Simulation summary

[DFT (PBEsol)] platinum, substitutional iridium atom (remark: this method missed its lab check): isotropic principal value of the elastic dipole (positive if it expands the crystal) = -1.8 eV
[ωB97M-V//ωB97X-D3(BJ)] gas-phase unimolecular decomposition of the SnH₃(OH) cation to the SnH₃ cation and neutral OH (remark: not checked against measurements): dissociation energy at 0 K = 1.15 eV
[r²SCAN+rVV10] OH-terminated amorphous SiO₂ (4.1 OH nm⁻²), O atom (in a molecule with no bond to the surface; bonded to C and Si; accepting an H bond from O) of intact adsorbed SiMe3(OMe), surface coverage 0.69 nm⁻² (remark: one small patch, and a learned potential made the glass; the surface is metastable, as it has a lower form): bond length O-C = 1.43 Å, bond length O-Si = 1.69 Å, hydrogen-bond length from H to its acceptor (accepted from O) = 1.72 Å, height above the adsorbate-free surface's top heavy atom = -0.4 Å
[HISS] substitutional nitrogen impurity (N_O) in amorphous In-Ga-Zn-O of composition In:Ga:Zn = 1:4:1, O site originally coordinated by three Ga at 1.85, 1.91 and 2.01 Å, Fermi level at the CBM, relative to ½N₂ and ½O₂ (remark: a learned potential made the glass; not checked against measurements, and a related check on crystals missed; one site in one model): formation energy (charge +1) = 5.14 eV, formation energy (charge -1) = 3.24 eV